First-principles data

Formula, Space group, Case, Method, Remark, Result
YAG (Y3Al5O12), Ia-3d, Si on Y's site, HSE06, the host's gap may be too narrow; this method missed its lab check, (+1/-1) thermodynamic transition level above the valence band edge 4.65 eV; (+1/-1) thermodynamic transition level below the conduction band edge 1.65 eV
face-centred cubic Ir(111) contact with a 4-atomic-layer hexagonal close-packed Re(0001) interlayer, -, "layer sequence from the bottom, maximum strain of 1%, close-packed rows unrotated, leads aligned with each other", GGA-PBEsol, the same calculation in r2SCAN missed its lab check; an idealized interface, work of adhesion between the Re and the upper Ir 6.46 J m-2
free-standing α-PbO2-type (Pbcn) TiO2(001) slab with 4 cation layers, -, "Miller indices referred to a 4.5 × 5.5 × 4.9 Å cell, clean surface", r2SCAN+rVV10, not checked against measurements, avg. bond length of surface O (CN = 2) 1.83 Å; avg. Bader charge of surface O (CN = 2) -1.09 e; avg. bond length of surface O (CN = 3) 2.01 Å; avg. Bader charge of surface O (CN = 3) -1.21 e
TaC, Fm-3m, "Cl migration by the interstitial mechanism, at rest Cl takes a site of C and pushes that atom out", PBEsol + harmonic transition-state theory on rescaled r2SCAN geometries and vibrations, "not checked against measurements; the small cell strains the interstitial, raising its energy; the small cell strains the saddle, raising its energy; a lower path may have been missed; most of the impurity would be trapped at vacancies, so a measured diffusivity would be lower", log₁₀ D (D in m²/s) at 100 °C -51.4; log₁₀ D (D in m²/s) at 400 °C -31.8; log₁₀ D (D in m²/s) at 800 °C -22.7; activation energy for diffusion from the Arrhenius slope at 400 °C 3.25 eV; log10 of the diffusion pre-exponential factor D0 (m²/s) at 400 °C -7.4
the reaction Ru(EtCp)2(g) + 37/3 O3(g) → Ru(s) + 14 CO2(g) + 9 H2O(g), -, -, ωB97M(2) with measured sublimation enthalpies, the same calculation in ωB97M-V missed its lab check, enthalpy of reaction at 298 K -101.69 eV
gas-phase reaction Ru(dmbd)(CO)2 + Si(NH2)4 → RuH(NHSi(NH2)3)(dmbd)(CO)2, -, "second reactant: a molecular model of an amino group; surface modeled: silicon nitride; dmbd: 2,3-dimethylbutadiene", ωB97M-V//ωB97X-D3(BJ), "not checked against measurements; the pair has a much lower bound form, so the molecule may stay on the site instead; the new group bends back onto the metal, which a surface may not allow; the path may end in a higher isomer of the product", enthalpy change of the reaction at 298 K 5.1 kJ/mol; Gibbs free energy of reaction at 100 °C and 1 bar 76.3 kJ/mol; Gibbs free energy of reaction at 200 °C and 1 bar 96.1 kJ/mol; Gibbs free energy of reaction at 300 °C and 1 bar 115.9 kJ/mol; Gibbs free energy of reaction at 400 °C and 1 bar 135.6 kJ/mol
BN, F-43m, "interstitial As, charge -1, no free-carrier scattering", HSE06 (partly with r2SCAN force constants) + T-matrix and Boltzmann transport, "the same calculation in r2SCAN missed its lab check on dopants that give free carriers; the defect's scattering is probably a little low; from a small supercell, whose images affect the defect strongly", "κph (T = 300 K, n_def = 1 × 10¹⁷ cm⁻³) 898 W/mK; lattice thermal conductivity κL (300 K, 1e18 defects/cm³) 843 W/mK; κL at room temperature with 1 × 10¹⁹ defects/cm³ 616 W/mK; phononic thermal conductivity at room temperature with 1 × 10²⁰ defects per cubic centimeter 268 W/mK"
titanium monoaluminide, "P4/mmm, #123", "randomly distributed Ti vacancies, 5.9 defects per 100 lattice sites, i.e. 12% of the Ti sublattice", GGA-PBEsol, "a cell changed shape, which a film might not allow", minimum Ti–Ti nearest-neighbor distance 2.71 Å; d_min(Ti–Al) 2.69 Å; minimum Al–Al nearest-neighbor distance 2.72 Å
amorphous In-Ga-Zn oxide (In:Ga:Zn = 5:1:3), -, "O atom (bonded to 2 In and 2 Zn; 3.35 Å from the defect) at an O vacancy (charge 0; the missing O was bonded to 2 In and 2 Zn; nearest metals Zn at 1.7 Å, Zn at 1.8 Å, In at 2.4 Å, In at 2.7 Å and Zn at 2.7 Å)", r²SCAN, such values missed their lab check; a learned potential made the glass, ¹⁷O quadrupolar coupling constant C_Q -2.57 MHz; electric field gradient asymmetry parameter 0.84
gaseous PdCp(NH2), -, name: amido(cyclopentadienyl)palladium, ωB97X-D3(BJ), -, Pd Hirshfeld charge 0.54 e; Hirshfeld (stockholder) charge of coordinated cyclopentadienyl -0.26 e; total Hirshfeld charge of the coordinated NH2 group -0.28 e
diamond cubic elemental silicon, "Fd-3m, #227", "substitutional boron atom neighboring a single vacancy, charge -1, spin 1, about C3v symmetry, nucleus: Si with 3 Si at 2.36 to 2.37 Å, with the most spin, mean of 3 alike", r2SCAN on HSE06 geometries, the isotropic part lacks core polarization, ²⁹Si Fermi contact term -249 MHz; ²⁹Si anisotropic hyperfine parameter b (with A∥ = a + 2b) -18.3 MHz
amorphous In-Ga-Zn oxide (In:Ga:Zn = 1:1:4), -, "O atom (bonded to 1 Ga and 2 Zn; 3.46 Å from the defect) at an O vacancy holding one H (charge -1; as H on metal; the missing O was bonded to 1 In and 3 Zn; nearest metals Zn at 1.6 Å, Zn at 1.8 Å, In at 2.0 Å, Zn at 2.1 Å and Zn at 3.5 Å)", r²SCAN, "not checked against measurements; a learned potential made the glass; it may ionize in a larger cell; metals trap two of the electrons, and in HSE06 such forms are almost never as stable as charge +1; without the cell's charged background, about 0.2 eV higher per unit of positive charge; with the core hole its sign may differ", O 1s XPS binding energy shift (initial-state approximation) referenced to the mean of all O sites in the defect-free film -0.06 eV; defect-induced initial-state shift in the O 1s binding energy of the same atom 0.14 eV
SiI2(ads) on Mo(111), -, -, detailed balance with unit sticking on RPBE//rev-vdW-DF2, the same calculation in rev-vdW-DF2 missed its lab check on binding energies, log10 of the thermal desorption rate constant k_des in s⁻¹ at 200 °C -15.1; log10 of the thermal desorption rate constant k_des in s⁻¹ at 300 °C -9.5; log10 of the thermal desorption rate constant k_des in s⁻¹ at 400 °C -5.6
a-InGaZnO4 at a low density of 4.75 g/cm³, -, "O atom (bonded to 2 In and 2 Zn; 3.93 Å from the defect) at an O vacancy (charge 0; the missing O was bonded to 3 In; nearest metals In at 1.8 Å, In at 1.9 Å, In at 2.3 Å, Ga at 3.2 Å and Zn at 3.6 Å)", HSE06 on r2SCAN geometries, such values missed their lab check; a learned potential made the glass, ¹⁷O quadrupolar coupling constant C_Q 2.40 MHz
periodic stack of TiO2 and SiO2 (101) layers sharing one rutile lattice, -, "2 cation layers alternating with 1, unstressed P21/c phase, parent rutile axes, single-domain state at 0 K, strain held fixed", GGA-PBEsol, the same calculation in r2SCAN+rVV10 missed its lab check; undoped rutile TiO2 comes out much too soft, lowest principal static dielectric constant 30.9; middle eigenvalue of ε_static 39.4; static relative permittivity εr (maximum principal value) 47.9
SiH2I2 adsorbed on Ni-terminated δ-Ni2Si(100) (axes b < a < c), -, -, rev-vdW-DF2, "an adsorbate has partly split; some starts fell apart, so it may be short-lived", vibrational zero-point energy change accompanying adsorption -0.03 eV; q_ads (Bader) -0.06 e; adsorption-induced work function change at a coverage of one adsorbate per 1.05 nm² -0.31 eV; maximum harmonic vibrational wavenumber of the adsorbate 2121 cm-1
CHCC adsorbed on Si-terminated PtSi(011) (axes b < a < c), -, -, rev-vdW-DF2, this method missed its lab check, formation energy w.r.t. CH4(g) + H2(g) 5.53 eV
(001) silicon with a nitrided SiO2 dielectric, -, Si atom (bonded to 4 O at 1.61 to 1.63 Å; bonded to the added O; 1.6 Å into the amorphous SiO2 from the interface) at an N dangling bond (backed by two Si) with O in place of the N (charge 0; 1.9 Å into the amorphous SiO2 from the interface) in a stack, HSE06, one small model of the interface, net charge on Si from ground-state IAO population analysis 1.82 e
graphite(0001) surface, -, "one impact of a neutral 5 eV Ar atom, target at 0 K, bombarded at 45° to the normal, line of incidence 1.90 and 0.92 Å from two C atoms in the top surface plane, when the incident particle experiences the largest force", RPBE on r2SCAN geometries, "not checked against measurements; one trajectory, not a mean", PE vs. resting slab + distant projectile 1.99 eV
wurtzite-type GaN with gadolinium substituted on 16.7% of the cation sites, -, "(0001) layer biaxially strained by 0%, one quasi-random Ga40Gd8N48 structure, one polar domain", LDA, not checked against measurements, "e33 piezoelectric coefficient 1.27 C/m2; e31 piezoelectric coefficient -0.59 C/m2; e15 piezoelectric coefficient -0.36 C/m2; clamped-film piezoelectric coefficient e31,f -1.10 C/m2"
SiH3Cl* → SiH2Cl* + H* on Co/Si-terminated CoSi(100), -, -, harmonic transition-state theory on RPBE//rev-vdW-DF2, it probably has a faster way to split, "log10 of the forward rate constant in s⁻¹ at 200 °C 10.2; log10 of the forward rate constant in s⁻¹ at 300 °C 10.8; log10 of the forward rate constant in s⁻¹ at 400 °C 11.2; log10 of the reverse rate constant in s⁻¹ at 300 °C, per site at unit coverages 10.0; log10 of the reaction probability per incident gas molecule at 300 °C -0.2"
gaseous La(hmds)3, -, hmds: bis(trimethylsilyl)amido, PBE0-D3(BJ), -, r(La-N) between the central atom and the ligand 2.337 Å; intrinsic atomic orbital (IAO) charge of the central La atom 1.21 e; Bader charge of the central La atom 2.10 e
the gas-phase dissociative ionization e⁻ + BHFCl → BHF⁺ + Cl + 2 e⁻, -, -, B2GP-PLYP-D3(BJ)//ωB97X-D3(BJ), not checked against measurements, thermochemical threshold at 0 K 13.16 eV
bulk HfF4 crystal, C2/c, etch reaction HfF4(s) + 4 H2(g) → HfH4(g) + 4 HF(g), rev-vdW-DF2//r2SCAN+rVV10, only r2SCAN+rVV10 has a lab check's verdict, overall energy of reaction per atom etched 11.39 eV